surface reaction BC(ads) → B(ads) + C(ads) on Mo(110) by RPBE//rev-vdW-DF2 → barrier height from the adsorbed reactant to the transition state 1.23 eV
CH$_{3}$CH$_{2}$C(C)(O)CHCC(a) → CH$_{3}$CH$_{2}$C(C)O(a) + CHCC(a) on the ruthenium (10$\bar{1}$5) surface by r2SCAN+rVV10//rev-vdW-DF2 (remark: the same calculation in rev-vdW-DF2 missed its lab check) → barrier height from the adsorbed reactant to the transition state 0.95 eV
the reaction SiCl2CH3* → CH3* + SiCl2* on Co/Si-terminated CoSi(100) by r2SCAN+rVV10//rev-vdW-DF2 (remark: the same calculation in rev-vdW-DF2 missed its lab check; the slab's lower magnetic state isn't used) → barrier height from the adsorbed reactant to the transition state 0.88 eV
CHNH$_{2}$* → CHNH* + H* on Rh(111) by RPBE//rev-vdW-DF2 → barrier height from the adsorbed reactant to the transition state 1.07 eV
the reaction Ir(cyclo[CCHCHCHCH])(CH2CHCHCH2)* → Ir(CH2CHCHCH2)* + cyclo[CCHCHCHCH]* on Ir(111) by RPBE//rev-vdW-DF2 (remark: the saddle has no imaginary mode on a rigid slab) → barrier height from the adsorbed reactant to the transition state 0.97 eV
CHC(C)OH* → CHC(C)O* + H* on Cu(111) by r2SCAN+rVV10//rev-vdW-DF2 (remark: the same calculation in rev-vdW-DF2 missed its lab check) → barrier height from the adsorbed reactant to the transition state 1.80 eV
decomposition of adsorbed SiCl$_{4}$ to adsorbed SiCl$_{3}$ and adsorbed Cl on the silicon-terminated (10$\bar{1}$1) face of hexagonal MoSi$_{2}$ by rev-vdW-DF2 (remark: this method missed its lab check) → barrier height from the adsorbed reactant to the transition state 0.79 eV, transition-state level on the energy profile, with the gas-phase reactant as zero 0.37 eV